Computed values

Within r²SCAN, Er$_3$P$_4$Pd$_7$ [C2/m] is found to have an electronic density of states at the Fermi level N(E$_F$) of 0.55 per eV per atom.
Within r²SCAN, Sc3Pd12Sb [P4/mmm] is found to have an electronic density of states at the Fermi level N(E$_F$) of 0.36 per eV per atom.
Within r²SCAN, PdPt$_3$Y$_4$ [Pmm2] is found to have an electronic density of states at the Fermi level N(E$_F$) of 0.67 per eV per atom.
Co$_4$CuLa [P$\bar{6}$m2] was studied in r²SCAN, where its electronic density of states at the Fermi level N(E$_F$) equals 0.73 per eV per atom.
Within r²SCAN, Pd12AgAl3 [P4/mmm] is found to have an electronic density of states at the Fermi level N(E$_F$) of 0.79 per eV per atom.
Ag$_3$Te$_2$ [P$\bar{4}$2$_1$m] was studied in r2SCAN+rVV10, where its electronic density of states at the Fermi level N(E$_F$) equals 0.74 per eV per atom.
NbPt$_2$RuTa$_2$ [Pmma] was studied in r²SCAN, where its electronic density of states at the Fermi level N(E$_F$) equals 0.68 per eV per atom.
Within r²SCAN, Al$_8$Ir$_2$W [Immm] is found to have an electronic density of states at the Fermi level N(E$_F$) of 0.15 per eV per atom.
Within r²SCAN, Au$_4$GaSr$_2$Zn$_2$ [I4/mmm] is found to have an electronic density of states at the Fermi level N(E$_F$) of 0.36 per eV per atom.
RhPtAgIn [F-43m] was studied in r²SCAN, where its electronic density of states at the Fermi level N(E$_F$) equals 0.20 per eV per atom.
N$_4$NiSrZr$_2$ [Cmcm] was studied in r²SCAN, where its electronic density of states at the Fermi level N(E$_F$) equals 0.14 per eV per atom.
Within r2SCAN+rVV10, Bi$_4$In$_5$Sn$_2$ [P2/m] is found to have an electronic density of states at the Fermi level N(E$_F$) of 0.38 per eV per atom.